Bi2CuF12 [P-1] by r2SCAN+rVV10 -> effective mass of electrons at an angle of 5° to the crystallographic b axis 1.8 m_e, electron effective mass at 10° from the normal to the bc plane 3.9 m_e, electron effective mass m<sub>e</sub>* at 2° from the (001) normal 32 m_e
Tl<sub>2</sub>HfBr<sub>5</sub>Cl [I4mm] by r2SCAN+rVV10 -> effective mass of electrons in the (001) plane 1.0 m_e, effective mass of electrons along the crystallographic c axis 5.2 m_e
CrCmO3 [Pnma] by r2SCAN+U -> electron effective mass along b 0.98 m_e, effective mass of electrons along the crystallographic c axis 1.4 m_e, effective electron mass in the a direction 1.4 m_e
NaMgF<sub>3</sub> (sodium magnesium fluoride) [Cmcm] by r²SCAN -> effective electron mass in the a direction 0.54 m_e, electron effective mass along b 0.55 m_e, effective mass of electrons along the crystallographic c axis 0.56 m_e
BaYSi<sub>4</sub>N<sub>7</sub> [P6<sub>3</sub>mc] by r²SCAN -> effective mass of electrons in the (001) plane 0.46 m_e, effective mass of electrons along the crystallographic c axis 0.65 m_e
fluoborite (Mg<sub>3</sub>(BO<sub>3</sub>)F<sub>3</sub>) by r²SCAN -> effective mass of electrons in the (001) plane 0.59 m_e, effective mass of electrons along the crystallographic c axis 0.42 m_e
Sr<sub>2</sub>NpO<sub>5</sub>(OH) [P1] by r²SCAN -> m<sub>e</sub>* (2° from [100]) 26 m_e
LiPmSe2 [R-3m] by r²SCAN -> effective mass of electrons in the (001) plane 0.42 m_e, effective mass of electrons along the crystallographic c axis 0.50 m_e